Calculated properties

LDA predicts that tetragonal AuYP2 (space group I-4m2, tetragonal) has a formation energy of -0.80 eV/atom.

PBEsol+DMFT gives tetragonal Cr4Ti4C3N (space group I4mm, tetragonal) a largest lasting moment of a d shell in the paramagnet of 0.258 μB, a largest instantaneous moment of a d shell of 1.961 μB and a mass enhancement of the quasiparticles of 1.236.

WC predicts that tetragonal In5RuLu (space group P4/mmm, tetragonal) has a volume of 22.1 Å³/atom.

WC+SOC predicts that tetragonal SnScAl2 (space group P4/mmm, tetragonal) (in the Mg2ScSn lattice) (remark: doubtful) has a mean Fermi velocity of 5.516 10⁵ m/s.

optB88-vdW predicts that Li2SnGeTe4 (space group Fmm2) has a volume of 32.0 Å³/atom.

PBEsol predicts that tetragonal Ac2CaO4 (space group I4/mmm, tetragonal) has a calculated smallest direct gap of 2.469 eV.

PBEsol gives orthorhombic AlIn3P2N2 (space group Pmm2, orthorhombic) (remark: without LO-TO splitting) a highest zone-center phonon frequency of 495 cm-1.

CHGNet 0.3.0+D3(BJ) (machine-learned potential) predicts that LiSO3F (space group C2/m) (-1.5% biaxial strain in the (001) plane) has an energy relative to the unstrained cell of 0.755 meV/atom and a mean in-plane stress, positive in tension of -0.694 GPa.